Computed values

TiAlN₂ in I4₁/amd, #141 by r2SCAN+rVV10 → density of states within about 0.2 eV of the Fermi level 0.269 states/eV per atom
CdSiN2 in R-3m, on the lattice of CdCN2 by DFT (r2SCAN) → density of states within about 0.2 eV of the Fermi level 0.142 states/eV per atom
RbSr2Ca3 in P4/mmm by MS-PBEl → density of states within about 0.2 eV of the Fermi level 1.036 states/eV per atom
ScGaSb₂Te₆ in R3m, #160 by rVV10 (remark: doubtful) → density of states within about 0.2 eV of the Fermi level 0.398 states/eV per atom
titanium digermanide (TiGe₂) in I4/mmm, #139, using the WGe₂ cell parameters by DFT (LDA) → density of states within about 0.2 eV of the Fermi level 0.862 states/eV per atom, mean Fermi velocity 4.319 10⁵ m/s
Nb₂AlC in R3̄m, #166, (0001)-plane biaxial strain: +1.5% by r2SCAN+D3(BJ) → density of states within about 0.2 eV of the Fermi level 0.510 states/eV per atom, mean Fermi velocity 4.492 10⁵ m/s, energy relative to the unstrained cell 5.958 meV/atom, mean in-plane stress, positive in tension 4.566 GPa
Y₂FeZnC in P4/mmm, #123, +2.4% axial strain in the [110] direction by DFT (PBEsol) → density of states within about 0.2 eV of the Fermi level 0.420 states/eV per atom, energy relative to the unstrained cell 3.310 meV/atom, uniaxial stress, positive in tension 2.578 GPa
YScZn₂Ga₂ in P3̄m1, #164 by hybrid DFT (HSE06) → density of states within about 0.2 eV of the Fermi level 0.347 states/eV per atom
strontium superoxide (SrO₄) in P2/m, #10 by DFT (LDA) → density of states within about 0.2 eV of the Fermi level 0.996 states/eV per atom
Ta₄BN in I4̄m2, #119 by DFT (PBEsol) → density of states within about 0.2 eV of the Fermi level 0.689 states/eV per atom, shear modulus (Hill average) 58.93 GPa, Young's modulus (Hill average) 162.3 GPa, elastic constant C11 374.6 GPa, elastic constant C12 205.4 GPa, elastic constant C13 180.3 GPa
MgIr₂Al₃ in P4/mmm, #123 by SCAN → density of states within about 0.2 eV of the Fermi level 0.276 states/eV per atom
Cu3PSe4 in P-43m, +1% biaxial strain in the (001) plane, other dimensions held by MGGAC → density of states within about 0.2 eV of the Fermi level 0.294 states/eV per atom